1. O interstitial close to the Si(110)/SiO$_2$ interface, 0.5 Å into the Si from interface 2, bonded to 2 Si at charge 0: TASK (remark: one site in one model; shallow levels aren't counted) stable charge across the gap of Si 0.00 e